charge-compensated La-doped HfO2, space group Pbcn (No. 60), 6.25% cation-site doping, 1.56% of O sites vacant, +1% biaxial strain relative to the polar phase's (111) plane, lowest-energy orientation for this phase, one Hf30La2O63 SQS cell
functional: r2SCAN+rVV10
remark: not checked against measurements
smallest pseudocubic lattice constant: 5.031 Å
b_pc (a_pc ≤ b_pc ≤ c_pc): 5.206 Å
longest pseudocubic lattice parameter: 5.473 Å

P21/c Hf0.25Zr0.75O2 with 12.5% of the cations replaced by Sc, charge-balanced by O vacancies at 3.12% site concentration, unstressed, disorder represented by a single Zr21Hf7Sc4O62 quasirandom cell
functional: HSE06
remark: not checked against measurements
smallest pseudocubic lattice constant: 5.158 Å
b_pc (a_pc ≤ b_pc ≤ c_pc): 5.174 Å
longest pseudocubic lattice parameter: 5.309 Å